Simulation summary

| compound | space group | case | theory | remark | result |
|---|---|---|---|---|---|
| Ca-substituted wurtzite ZnO (25% cation-site substitution) | - | (0001) growth plane, -2% biaxial strain, disorder represented by a single quasi-random Zn₃₆Ca₁₂O₄₈ supercell | LDA | not checked against measurements | longitudinal bulk acoustic wave velocity along the c axis, open circuit 6.30 km s⁻¹ |
| perovskite CaTiO3 with 1 Na for Ca and 1 Ta for Ti in 8 formula units | - | one quasi-random cell, stress-free, space group P1, pseudocubic axes a ≤ b ≤ c | LDA | the same calculation in PBEsol on the r2SCAN+rVV10 structure missed its lab check | high-frequency dielectric constant along a 6.12; ε∞ along b 6.07; clamped-ion dielectric constant in the c direction 6.08 |
| gaseous COS | - | name: carbonyl sulfide | G0W0@ωB97X-D3(BJ)//ωB97X-D3(BJ) | - | binding energy of occupied level 1, counted from the highest, with levels of like energy grouped 11.3 eV; binding energy of occupied level 2, counted from the highest, with levels of like energy grouped 16.2 eV; binding energy of occupied level 3, counted from the highest, with levels of like energy grouped 16.4 eV; binding energy of occupied level 4, counted from the highest, with levels of like energy grouped 18.6 eV |
| one additional B atom incorporated in an amorphous WN matrix | - | one cell, highest-energy saddle of the lowest-barrier percolating path, nearby atoms: N 1.46 Å, W 2.07 Å, W 2.15 Å, W 2.39 Å, ZPE omitted | r2SCAN | not checked against measurements; an unconverged hop may be higher; for H in metallic glasses such barriers are mostly above the measured ones; a learned potential made the glass | Ea,P per atom (α-rhombohedral B as reference) 1.98 eV |
| reaction MoH2Cp2* → MoHCp2* + H* on Si-terminated tetragonal MoSi2(112) precovered with 7.3 H per nm² | - | supercell area of 1.65 nm² | RPBE//rev-vdW-DF2 | the surface itself rearranges; the clean surface was searched harder than the layer; the clean surface's value is doubtful | change in transition-state energy from the clean surface, with both energies relative to the gas 0.29 eV |
| N dangling bond (backed by three Si) with added F near the interface of Si3N4 on Si(111) | - | 5.1 Å deep in a-Si₃N₄, measured from interface 1 | HSE06 | one site in one model; the site was built around H, so may be tight; a lower structure may be missing; not checked against measurements | BE relative to gas-phase atomic F (EF − EV = 0 in Si, positive = favorable binding) 0.70 eV; dissociation energy to release a free F atom with the Fermi level at midgap of Si (positive if bound) 0.14 eV; Eb vs. free F atom (EF = EC of Si, positive if bound) -0.42 eV |
| the W adatom on Si-terminated C11b WSi2(101) | - | ideal cut, lowest-energy termination | r2SCAN + transition-state theory with r2SCAN vibrations | this method missed its lab check on pure metals' adatoms; a lower path may exist; uses lower magnetic states in which it wasn't relaxed; this ideal face wouldn't be stable in equilibrium | decimal logarithm of the defect diffusivity in cm²/s for surface migration across [010] at 300 °C -18.7 |
| HCOO* → CO₂* + H* on Ir(100) | - | - | harmonic transition-state theory on RPBE//rev-vdW-DF2 | - | log10 k_fwd (s⁻¹) at 200 °C 2.3; log10 k_fwd (s⁻¹) at 300 °C 4.0; log10 k_fwd (s⁻¹) at 400 °C 5.2; log10 of the site-normalized backward rate constant in s⁻¹ at unit coverages, 300 °C 6.0 |
| otherwise H-terminated Si(110) | - | band of the bend of SiH bonded to Ge and two Si (2 modes per cell) beside the reacting site before the step SiHCl3(g) → SiHCl2* + Cl* (at two bonded surface atoms (bare Ge and bare Ge)), 1.3 nm² surface cell | r2SCAN+rVV10 | - | intensity-weighted centroid of the harmonic frequencies 618 cm-1; harmonic frequency of the deuterated isotopologue (D replacing H) 458 cm-1 |
| amorphous HfO2 with 6.7 OH per nm² | - | C atom (in C6H16HfN2; bonded to 3 H and N; one of 2 alike) of the adsorbed product of the step O-H* + O-Hf(NEtMe)3* → (O)2Hf(NEtMe)2* + HNEtMe (earlier: Hf(NEtMe)4 binds at O-H and loses NEtMe as HNEtMe), coverage 0.84 per nm² | r2SCAN on r2SCAN+rVV10 geometries | one small patch, and a learned potential made the glass; the product may have lower forms | ground-state QTAIM charge of C 0.46 e; final-state Bader charge of C, including the core-hole charge -0.74 e; Bader electron gain ΔN of the adsorbate in response to core ionization (overestimates the transferred charge) 0.13; range (max − min) of C 1s shifts over like atoms in the initial-state approximation 0.15 eV |
| wurtzite GaN | #186 | F–Zn defect pair (FN–ZnGa), charge state +1, Cs symmetry | HSE06 at r2SCAN's lattice | - | ⟨d(F–Ga)⟩ over 3 Ga neighbors of the defect F 2.142 Å |
| an extra Mo atom in amorphous ZrO2 | - | charge +5, Fermi level at mid-gap, mean over cells' lowest sites | r2SCAN+rVV10 on r2SCAN geometries | not checked against measurements; a learned potential made the glass | dissolution energy relative to bulk Mo -0.38 eV; solution energy relative to a free Mo atom -6.37 eV |
| amorphous mixed oxide of indium, gallium and zinc in the atomic proportions 1:3:2 | - | O atom (bonded to 2 Ga and 1 Zn; 3.05 Å from the defect) at an O vacancy (charge 0; the missing O was bonded to 1 In and 2 Zn; nearest metals Zn at 1.8 Å, In at 1.8 Å, Zn at 1.8 Å, In at 3.4 Å and In at 3.4 Å) | LAK on r2SCAN geometries | such values missed their lab check; a learned potential made the glass | electric quadrupole coupling constant C_Q of the O-17 nucleus 5.24 MHz |
| amorphous mixed oxide of indium, gallium and zinc in the atomic proportions 10:1:1 | - | O atom (neighbours In at 2.11 Å (which has 5 O), In at 2.17 Å (5 O), In at 2.17 Å (6 O), In at 2.18 Å (6 O)), quenched sample no. 6, free of defects, convolved with a 1 eV broadening function, energies calibrated on the observed peak of ZnO | r2SCAN with a full core hole | not checked against measurements; a learned potential made the glass | peak absorption cross section at the oxygen K edge (1st peak out of 4) 1.14 Mb; σ_abs at O K-edge peak 2 of 4 0.71 Mb; peak absorption cross section σ_peak at the oxygen K edge (3rd peak out of 4) 0.73 Mb; O K-edge NEXAFS peak height (absolute cross section, 4th of 4 peaks) 0.33 Mb |
| an extra Ge atom in amorphous Ta75Si25 | - | relaxed from the largest voids, mean over sites | RPBE on r2SCAN geometries | the same calculation in r2SCAN missed its lab check; a learned potential made the glass; single hops understate the barrier to diffusion | min Em (single hop) 0.73 eV; transition-state solution energy for the easiest hop, relative to bulk germanium 1.51 eV |
| bare (010)-oriented β-Ga₂O₃ surface | - | surface Ga atom (bonded to 3 O, and to O of the adsorbate; 0.2 Å below the adsorbate-free surface's top heavy atom; one of 2 alike) beside intact adsorbed Mo(CO)6, adsorption density 0.73 nm⁻² | r2SCAN on r2SCAN+rVV10 geometries | the surface is metastable, as it has a lower form | ground-state QTAIM charge of Ga 1.89 e; final-state Bader charge of Ga, including the core-hole charge 2.28 e; range (max − min) of Ga 2p3/2 shifts over like atoms in the initial-state approximation 0.32 eV |